r2SCAN meta-GGA run on NbBO₄ (No. 82) finished: niobium 4d occupation number per atom = 2.7, band center ε_4d − E_VBM of occupied Nb states = -3.48 eV, boron 2p occupation number per atom = 0.9, band center ε_2p − E_VBM of occupied B states = -5.13 eV, oxygen 2p occupation number per atom = 4.8, band center ε_2p − E_VBM of occupied O states = -2.45 eV
r2SCAN meta-GGA run on ScTiNi₂Sn₂ (No. 160) finished: scandium 3d occupation number per atom = 1.8, band center ε_3d − EF of occupied Sc states = -1.68 eV, titanium 3d occupation number per atom = 2.8, band center ε_3d − EF of occupied Ti states = -1.41 eV, nickel 3d occupation number per atom = 8.9, band center ε_3d − EF of occupied Ni states = -1.82 eV
r2SCAN meta-GGA run on Y(TeO₃)Cl (No. 62) finished: yttrium 4d occupation number per atom = 1.2, band center ε_4d − E_VBM of occupied Y states = -2.45 eV, tellurium 5s occupation number per atom = 1.3, band center ε_5s − E_VBM of occupied Te states = -7.51 eV, tellurium 5p occupation number per atom = 1.9, band center ε_5p − E_VBM of occupied Te states = -3.67 eV
r²SCAN+rVV10 run on NaOsCl5 (C2/c) finished: osmium 5d occupation number per atom = 6.1, band center ε_5d − E_VBM of occupied Os states = -3.24 eV, chlorine 3p occupation number per atom = 5.4, band center ε_3p − E_VBM of occupied Cl states = -3.02 eV
r²SCAN+rVV10 run on SiBiP (No. 156) finished: silicon 3p occupation number per atom = 2.5, bismuth 6s occupation number per atom = 1.9, band center ε_6s − EF of occupied Bi states = -10.83 eV, bismuth 6p occupation number per atom = 3.0, band center ε_6p − EF of occupied Bi states = -2.72 eV, phosphorus 3p occupation number per atom = 3.6
r2SCAN meta-GGA run on Y4FeBi (C2/c) finished: bismuth 6p occupation number per atom = 3.8, band center ε_6p − EF of occupied Bi states = -2.97 eV
r²SCAN+rVV10 run on Lu3SCl7 (P3m1) finished: lutetium 5d occupation number per atom = 1.7, lutetium 4f occupation number per atom = 14, band center ε_4f − E_VBM of occupied Lu states = -3.13 eV, sulfur 3p occupation number per atom = 4.6, band center ε_3p − E_VBM of occupied S states = -0.60 eV, chlorine 3p occupation number per atom = 5.4
r2SCAN meta-GGA run on ZrRhPtGa (No. 119) finished: gallium 4s occupation number per atom = 1.2, band center ε_4s − EF of occupied Ga states = -7.56 eV, gallium 4p occupation number per atom = 2.4, band center ε_4p − EF of occupied Ga states = -3.91 eV
r2SCAN meta-GGA run on La2Pt4As3P (P-4m2) finished: lanthanum 5d occupation number per atom = 2.1, band center ε_5d − EF of occupied La states = -3.20 eV, lanthanum 4f occupation number per atom = 0.2, band center ε_4f − EF of occupied La states = -2.12 eV, platinum 5d occupation number per atom = 8.8, band center ε_5d − EF of occupied Pt states = -3.96 eV
r²SCAN+rVV10 run on LiAgHgI₄ (No. 82) finished: silver 4d occupation number per atom = 9.9, band center ε_4d − E_VBM of occupied Ag states = -2.61 eV, mercury 5d occupation number per atom = 10, band center ε_5d − E_VBM of occupied Hg states = -6.31 eV, iodine 5p occupation number per atom = 5.5, band center ε_5p − E_VBM of occupied I states = -1.79 eV
r2SCAN meta-GGA run on La₈Zn₂Ge (No. 12) finished: lanthanum 5d occupation number per atom = 2.4, band center ε_5d − EF of occupied La states = -1.22 eV, lanthanum 4f occupation number per atom = 0.1, band center ε_4f − EF of occupied La states = -0.82 eV, zinc 3d occupation number per atom = 9.9, band center ε_3d − EF of occupied Zn states = -7.09 eV
r²SCAN+U run on KMnAlO4 (P2/m) finished: potassium 3p occupation number per atom = 5.9, band center ε_3p − E_VBM of occupied K states = -11.66 eV, manganese 3d occupation number per atom = 4.8, band center ε_3d − E_VBM of occupied Mn states = -3.32 eV, aluminum 3p occupation number per atom = 0.6, band center ε_3p − E_VBM of occupied Al states = -3.36 eV
r2SCAN meta-GGA run on Ti₄Sb₂N (No. 55) finished: nitrogen 2p occupation number per atom = 4.1, band center ε_2p − EF of occupied N states = -5.40 eV
r2SCAN meta-GGA run on Nb₂NiRuSn₂ (No. 122) finished: tin 5s occupation number per atom = 1.3, band center ε_5s − E_VBM of occupied Sn states = -7.95 eV, tin 5p occupation number per atom = 2.9, band center ε_5p − E_VBM of occupied Sn states = -2.88 eV
r2SCAN meta-GGA run on SrBiO(BO3) (C2/m) finished: bismuth 6s occupation number per atom = 1.7, band center ε_6s − E_VBM of occupied Bi states = -8.11 eV, bismuth 6p occupation number per atom = 1.5, band center ε_6p − E_VBM of occupied Bi states = -3.03 eV, boron 2p occupation number per atom = 1.0, band center ε_2p − E_VBM of occupied B states = -4.47 eV
r2SCAN meta-GGA run on Hf₃Zr₃NiSn₂ (No. 189) finished: tin 5s occupation number per atom = 1.3, band center ε_5s − EF of occupied Sn states = -7.87 eV, tin 5p occupation number per atom = 3.0, band center ε_5p − EF of occupied Sn states = -2.68 eV
r2SCAN meta-GGA run on La₂PdSi₂ (No. 12) finished: lanthanum 5d occupation number per atom = 2.1, band center ε_5d − EF of occupied La states = -2.31 eV, lanthanum 4f occupation number per atom = 0.2, band center ε_4f − EF of occupied La states = -1.74 eV, palladium 4d occupation number per atom = 9.2, band center ε_4d − EF of occupied Pd states = -3.58 eV
r2SCAN meta-GGA run on LaPtGa₂ (No. 63) finished: gallium 4s occupation number per atom = 1.1, band center ε_4s − EF of occupied Ga states = -6.29 eV, gallium 4p occupation number per atom = 2.1, band center ε_4p − EF of occupied Ga states = -2.73 eV
r2SCAN meta-GGA run on CuAuO2 (P63/mmc) finished: copper 3d occupation number per atom = 9.0, band center ε_3d − EF of occupied Cu states = -3.72 eV, gold 5d occupation number per atom = 9.3, band center ε_5d − EF of occupied Au states = -3.90 eV, oxygen 2p occupation number per atom = 5.0, band center ε_2p − EF of occupied O states = -4.43 eV
r²SCAN+rVV10 run on C₁₅H₁₅ClN₄O₄ (No. 2) finished: carbon 2p occupation number per atom = 2.7, band center ε_2p − E_VBM of occupied C states = -5.35 eV, hydrogen 1s occupation number per atom = 0.7, band center ε_1s − E_VBM of occupied H states = -5.95 eV, oxygen 2p occupation number per atom = 4.5, band center ε_2p − E_VBM of occupied O states = -4.15 eV
r2SCAN meta-GGA run on BaAu₁₁ (No. 141) finished: barium 5p occupation number per atom = 6.0, band center ε_5p − EF of occupied Ba states = -13.58 eV, gold 5d occupation number per atom = 9.8, band center ε_5d − EF of occupied Au states = -4.20 eV
r2SCAN meta-GGA run on Y₂Cu₃AlGe₄ (No. 115) finished: germanium 4s occupation number per atom = 1.4, band center ε_4s − EF of occupied Ge states = -9.40 eV, germanium 4p occupation number per atom = 3.2, band center ε_4p − EF of occupied Ge states = -3.90 eV
r2SCAN meta-GGA run on YPd₂Ga₃ (No. 63) finished: gallium 4p occupation number per atom = 2.2, band center ε_4p − EF of occupied Ga states = -3.50 eV
r2SCAN meta-GGA run on MgZn₂Ga₈ (No. 12) finished: zinc 3d occupation number per atom = 9.9, band center ε_3d − EF of occupied Zn states = -7.81 eV, gallium 4s occupation number per atom = 1.3, band center ε_4s − EF of occupied Ga states = -5.63 eV, gallium 4p occupation number per atom = 2.2, band center ε_4p − EF of occupied Ga states = -4.14 eV
r2SCAN meta-GGA run on Sc3Ni3Ga (Cmcm) finished: scandium 3d occupation number per atom = 1.9, band center ε_3d − EF of occupied Sc states = -2.06 eV, nickel 3d occupation number per atom = 8.9, band center ε_3d − EF of occupied Ni states = -2.31 eV, gallium 4s occupation number per atom = 1.3, band center ε_4s − EF of occupied Ga states = -7.25 eV
r²SCAN+rVV10 run on Cs₂GeO₂S (No. 12) finished: oxygen 2p occupation number per atom = 5.1, band center ε_2p − E_VBM of occupied O states = -2.05 eV, sulfur 3p occupation number per atom = 5.0, band center ε_3p − E_VBM of occupied S states = -0.83 eV
r2SCAN meta-GGA run on Sr2Pd4In3Sn (P-4m2) finished: palladium 4d occupation number per atom = 9.4, band center ε_4d − EF of occupied Pd states = -3.07 eV, indium 5s occupation number per atom = 1.3, band center ε_5s − EF of occupied In states = -5.65 eV, indium 5p occupation number per atom = 2.2, band center ε_5p − EF of occupied In states = -2.44 eV
r²SCAN+rVV10 run on C₂₂H₃₆N₂O₈S₂ (No. 2) finished: carbon 2p occupation number per atom = 2.9, band center ε_2p − E_VBM of occupied C states = -4.66 eV, hydrogen 1s occupation number per atom = 0.6, band center ε_1s − E_VBM of occupied H states = -5.32 eV, oxygen 2p occupation number per atom = 4.8, band center ε_2p − E_VBM of occupied O states = -3.26 eV
r²SCAN+rVV10 run on KHgInCl6 (P-31c) finished: indium 5p occupation number per atom = 1.4, chlorine 3p occupation number per atom = 5.5, band center ε_3p − E_VBM of occupied Cl states = -1.44 eV
r2SCAN meta-GGA run on Cs₂TlInF₆ (No. 225) finished: cesium 5p occupation number per atom = 5.9, band center ε_5p − E_VBM of occupied Cs states = -6.66 eV, thallium 6s occupation number per atom = 1.8, band center ε_6s − E_VBM of occupied Tl states = -2.00 eV, thallium 6p occupation number per atom = 0.4, band center ε_6p − E_VBM of occupied Tl states = -3.93 eV
r2SCAN meta-GGA run on GdNiSn (No. 62) finished: gadolinium 5d occupation number per atom = 2.2, band center ε_5d − EF of occupied Gd states = -2.31 eV, gadolinium 4f occupation number per atom = 7.1, band center ε_4f − EF of occupied Gd states = -5.27 eV, nickel 3d occupation number per atom = 8.9, band center ε_3d − EF of occupied Ni states = -1.65 eV
r2SCAN meta-GGA run on ScAlB4 (Cmmm) finished: scandium 3d occupation number per atom = 1.8, band center ε_3d − EF of occupied Sc states = -3.53 eV, aluminum 3p occupation number per atom = 1.6, band center ε_3p − EF of occupied Al states = -7.41 eV, boron 2p occupation number per atom = 2.7, band center ε_2p − EF of occupied B states = -5.14 eV